Computed values

Q: What does rev-vdW-DF2 give for TaSn3Se8 (P2/m)?
A: The mean distance between the tantalum site and the 6 closest atoms is 2.616 Å.

Task: estimate the HSE result for monoclinic In3GaTa4O16 (C2).
Answer: mean distance between the tantalum site and the 6 closest atoms 1.999 Å